Cs$_2$SnH$_2$F$_4$ (space group I4/mmm) / r2SCAN+rVV10, calibrated / ¹¹⁹Sn Mössbauer isomer shift 0.77 mm/s
tin(II) tetrafluoroborate (space group C2) / r2SCAN, calibrated / ¹¹⁹Sn Mössbauer isomer shift 4.68 mm/s